Computed values

At the GGA-PBEsol level, Mo<sub>2</sub>RuIrO<sub>8</sub> (P2/m, monoclinic) (remark: doubtful: two programs disagree under PBEsol) shows a ΔH<sub>mix</sub> relative to Ru<sub>3</sub>IrO<sub>8</sub> (P2/m) and Mo<sub>3</sub>IrO<sub>8</sub> (P2/m) of -52.09 meV/atom.